DFT results

Formula & Space group & Functional & Result \\
\hline
monoclinic Bi₃PS₂ & C2/c, monoclinic & r²SCAN+rVV10 & ratio of the second-greatest to the greatest of the three principal plasma energies 0.78; share of sunlight that a flat surface absorbs 37 %; transmittance of daylight through a film 200 nm thick 0.00 %; plasmonic quality −ε1/ε2 at 555 nm 0.00; reflectance at 555 nm 59 %; contrast of the reflectance between polarisations at 555 nm 5 points \\
monoclinic Zr₄N₃ & C2/m, monoclinic & r²SCAN & ratio of the second-greatest to the greatest of the three principal plasma energies 0.99; share of sunlight that a flat surface absorbs 40 %; transmittance of daylight through a film 10 nm thick 19 %; plasmonic quality −ε1/ε2 at 633 nm 0.00; reflectance at 633 nm 58 %; contrast of the reflectance between polarisations at 633 nm 2 points \\
Lu11Sn10 & I4/mmm & r²SCAN & ratio of the second-greatest to the greatest of the three principal plasma energies 1; share of sunlight that a flat surface absorbs 47 %; transmittance of daylight through a film 10 nm thick 22 %; plasmonic quality −ε1/ε2 at 633 nm 0.00; reflectance at 633 nm 51 %; contrast of the reflectance between polarisations at 633 nm 8 points \\
cubic SrPtGe & P2₁3, cubic & r²SCAN & ratio of the second-greatest to the greatest of the three principal plasma energies 1; share of sunlight that a flat surface absorbs 50 %; transmittance of daylight through a film 10 nm thick 30 %; plasmonic quality −ε1/ε2 at 633 nm 0.00; reflectance at 633 nm 51 %; contrast of the reflectance between polarisations at 633 nm 0 points \\